First-principles data

When Sn₄Ni₃Sc₄ (space group R3) is calculated with r²SCAN, the density is 6.09 g/cm³, the energy above competing phases is 305 meV/atom, the cohesive energy is 4.27 eV/atom and the states at Fermi level is 0.61 per eV per atom.